Simulation summary

a-HfO2–Y3Re interface by r2SCAN with HSE06 band edges (remark: a learned potential made the glass; doubtful) -> φ_Bp 4.589 eV
a-Al0.7Sc0.3O1.29N0.14/GaN heterojunction by r2SCAN with hybrid band edges (remark: a learned potential made the glass) -> hole barrier height 0.792 eV
a-HfSiO4–Ta3Pt interface by r2SCAN with HSE06 band edges (remark: a learned potential made the glass; doubtful) -> φ_Bp 4.513 eV
largely disordered AgZr on amorphous Al2O3 with 2 O/nm² between them by r2SCAN with HSE06 band edges (remark: a learned potential made the glass; doubtful) -> φ_Bp 4.545 eV
a-SiO2–Ba3Sn interface by r2SCAN with HSE06 band edges (remark: a learned potential made the glass; doubtful) -> φ_Bp 6.563 eV
epitaxial Gd2O3/Si(111) heterojunction by r2SCAN with HSE06 band edges (remark: this method failed its lab check; 4f levels left out) -> hole barrier height 2.25 eV, IPE threshold 3.07 eV
a-Al2O3–crystalline Rh3Hf interface, interfacial oxygen 7 nm⁻² by r2SCAN with HSE06 band edges (remark: a learned potential made the glass; doubtful) -> φ_Bp 3.229 eV
a-Zr0.6Sc0.4O1.8/4H-SiC heterojunction by r2SCAN with hybrid band edges (remark: a learned potential made the glass) -> hole barrier height 2.12 eV